According to r2SCAN meta-GGA, an O atom (bonded to 1 In, 1 Ga and 1 Zn at 1.85 to 2.12 Å) in amorphous InGaZnO<sub>4</sub> with a low mass density of 4.75 g cm⁻³ (defect-free, quenched sample 1) (remark: such values missed their lab check; a learned potential made the glass) has a ¹⁷O C_Q of 3.68 MHz and an asymmetry parameter of the nuclear quadrupole interaction of 0.54.